First-principles data

- the reaction SiI2N(CH3)2* → SiIN(CH3)2* + I* on Si-terminated HfSi(210) (axes b < c < a): r2SCAN+rVV10//rev-vdW-DF2 (remark: not checked against measurements) reaction energy relative to isolated adsorbed species, without coadsorbate interactions -0.42 eV